We ran ωB97M-V/C-PCM//B3LYP-D4 on Si–Si bond rupture on H₂O attack in aqueous medium (silicon represented by the cluster Si(SiH3)F2–SiH3) (associative route in pure H₂O, 3 explicit waters in addition to the reactants) (remark: this method missed its lab check; in ωB97M-V/SMD it lies below a neighboring minimum, so is no barrier from that side) and found that its Gibbs free energy of TS3 (3 H transfers) relative to the separated reactants at 25 °C is 77.3 kJ mol⁻¹. When In–Sb oxidation by H2O2(aq) in InSb modeled as the InCl2(H2O)-SbH2 cluster (microsolvated by 3 additional H2O, c(etchant) = 1 mol/L, oxidation in multiple steps) is calculated with LC-ωPBE-D3(BJ)/SMD//B3LYP-D4 (remark: this method missed its lab check; in ωB97M-V/SMD it lies below a neighboring minimum, so is no barrier from that side; the vibrations don't confirm a saddle; includes the metal's uptake of water; the metal may hold too few waters), the ΔG(separated reactants → In-Sb cleavage TS3) at 25 °C is -257.3 kJ mol⁻¹. We ran LC-ωPBE-D3(BJ)/SMD//B3LYP-D4 on the aqueous cleavage of the Si-Si bond of SiH2-SiH2 in the ring SiH2(SiH2)3 (a cluster model of amorphous silicon) by F⁻ (associative pathway, 3 additional explicit waters, etchant concentration 1 mol/L) (remark: this method missed its lab check; no saddle was found, so a constrained structure stands in for it) and found that its free energy of the Si–O bond-forming transition state TS3 relative to the isolated reactants at 25 °C is 59.6 kJ mol⁻¹. We ran PBE0-D3(BJ)/SMD//B3LYP-D4 on the reaction of Si(NH2)2F-NHSiH3 (SiN cluster model) with liquid water to break the Si-N bond (associative route in pure H₂O, 2 explicit waters in addition to the reactants) (remark: this method missed its lab check; in ωB97M-V/SMD it lies below a neighboring minimum, so is no barrier from that side) and found that its Gibbs free energy change at 25 °C from the isolated reactants to the third transition state (transfer of hydrogen) is 20.3 kJ mol⁻¹ and its G(TS4) − G(separated reactants) for H transfer at 25 °C is 20.1 kJ mol⁻¹. We ran LC-ωPBE-D3(BJ)/SMD//B3LYP-D4 on the aqueous cleavage of the Si-N bond of Si(NHSiH3)2(NH2)-NH2 (a cluster model of silicon nitride) by HF with H3O⁺ (3 further explicit waters, etchant at 1 mol/L, its parts already together, associative path) (remark: this method missed its lab check; no saddle was found, so a constrained structure stands in for it) and found that its ΔG(separated reactants → Si-N cleavage TS3) at 25 °C is -56.6 kJ mol⁻¹. When the aqueous cleavage of the Si-Ge bond of Si(OSiH3)3-GeH3 (a cluster model of SiGe under its native oxide) by HF (associative pathway, 3 additional explicit waters, etchant concentration 1 mol/L) is calculated with ωB97M-V/C-PCM//B3LYP-D4 (remark: this method missed its lab check; in ωB97M-V/SMD it lies below a neighboring minimum, so is no barrier from that side), the Gibbs free energy change at 25 °C from the isolated reactants to the third transition state (transfer of hydrogen) is 38.8 kJ mol⁻¹. When the aqueous cleavage of the Si-O bond of Si(OH)2F-OSiH3 (a cluster model of SiO2) by water (helped by H2SO4) (3 further explicit waters, etchant at 1 mol/L, its parts already together, associative path) is calculated with r2SCAN-D4/SMD//B3LYP-D4 (remark: this method missed its lab check; in ωB97M-V/SMD it lies below a neighboring minimum, so is no barrier from that side), the Gibbs free energy change at 25 °C from the isolated reactants to the third transition state (transfer of hydrogen) is 46.8 kJ mol⁻¹. We ran ωB97M-V/C-PCM//B3LYP-D4 on Ge–Ge bond cleavage in the SiGe cluster model Ge(SiH3)2(OH)-GeH3 by HF2⁻ in aqueous solution (microsolvated by 3 additional H2O, c(etchant) = 1 mol/L, direct path without an adduct) (remark: this method missed its lab check; in ωB97M-V/SMD it lies below a neighboring minimum, so is no barrier from that side) and found that its Gibbs free energy change at 25 °C from the isolated reactants to the third transition state (transfer of hydrogen) is 121.9 kJ mol⁻¹. We ran r2SCAN-D4/SMD//B3LYP-D4 on HF-mediated In–Sb bond scission in the InSb model cluster InCl2(H2O)-SbH2 in water (pathway with the entering group first bound to the metal, at 1 M etchant with 3 more explicit waters) (remark: this method missed its lab check; the vibrations don't confirm a saddle; includes the metal's uptake of water; the metal may hold too few waters) and found that its ΔG(separated reactants → In-Sb cleavage TS3) at 25 °C is 52.5 kJ mol⁻¹. We ran LC-ωPBE-D3(BJ)/SMD//B3LYP-D4 on the aqueous cleavage of the Ga-P bond of GaCl2(H2O)-PH2 (a cluster model of GaP) by HF (3 further explicit waters, etchant at 1 mol/L, a path on which the metal first binds the new group) (remark: this method missed its lab check; in ωB97M-V/SMD it lies below a neighboring minimum, so is no barrier from that side; includes the metal's uptake of water; the metal may hold too few waters) and found that its ΔG(separated reactants → Ga-P cleavage TS3) at 25 °C is -10.6 kJ mol⁻¹. When HF-mediated Si–O bond scission in the SiO2 model cluster SiF3-OSiF3 in water (associative pathway, 3 additional explicit waters, etchant concentration 1 mol/L) is calculated with LC-ωPBE-D3(BJ)/SMD//B3LYP-D4 (remark: this method missed its lab check; no saddle was found, so a constrained structure stands in for it), the relative Gibbs energy of TS3 (Si-O scission and H transfer, 25 °C, separated reactants = 0) is 6.4 kJ mol⁻¹. We ran ωB97M-V/SMD//B3LYP-D4 on the aqueous-phase reaction of HF2⁻ with SiH2(SiH3)-SiH3 (Si cluster model) that breaks the Si-Si bond (associative pathway, 3 additional explicit waters, etchant concentration 1 mol/L) (remark: this method missed its lab check; in ωB97M-V/SMD it lies below a neighboring minimum, so is no barrier from that side) and found that its ΔG(TS3) vs. separated reactants (Si–F formation, H transfer, 25 °C) is 97.9 kJ mol⁻¹. When the HF-assisted SiF3-NHSiH3 + H2O reaction (aqueous Si–N cleavage, silicon nitride cluster model) (associative pathway, 3 additional explicit waters, etchant concentration 1 mol/L) is calculated with r2SCAN-D4/SMD//B3LYP-D4 (remark: this method missed its lab check; no saddle was found, so a constrained structure stands in for it), the ΔG(separated reactants → Si-N cleavage TS3) at 25 °C is -5.0 kJ mol⁻¹. When the cleavage of the Si–H bond in the Si(GeH3)3–H cluster model of SiGe by OH⁻ in aqueous solution (associative pathway, 3 additional explicit waters, etchant concentration 1 mol/L) is calculated with ωB97M-V/C-PCM//B3LYP-D4 (remark: this method missed its lab check; in ωB97M-V/SMD it lies below a neighboring minimum, so is no barrier from that side), the Gibbs free energy change at 25 °C from the isolated reactants to the third transition state (transfer of hydrogen) is 62.3 kJ mol⁻¹. When the aqueous cleavage of the Si-N bond of Si(SiH3)(NH2)2-NHSiH3 (a cluster model of silicon-rich nitride) by F⁻ (associative pathway, 3 additional explicit waters, etchant concentration 1 mol/L) is calculated with LC-ωPBE-D3(BJ)/SMD//B3LYP-D4 (remark: this method missed its lab check; the vibrations don't confirm a saddle), the ΔG(separated reactants → Si-N cleavage TS3) at 25 °C is 85.4 kJ mol⁻¹. We ran LC-ωPBE-D3(BJ)/SMD//B3LYP-D4 on H3O⁺-assisted hydrolytic Si–C bond rupture in aqueous medium (Si(OH)3-CH(SiH3)2 cluster for SiC or SiCO) (microsolvated by 3 additional H2O, c(etchant) = 1 mol/L, dissociative path) (remark: this method missed its lab check; no saddle was found, so a constrained structure stands in for it; probably too high, as the hydronium must stay beside the bond) and found that its free energy of the Si–O bond-forming transition state TS3 relative to the isolated reactants at 25 °C is 145.2 kJ mol⁻¹.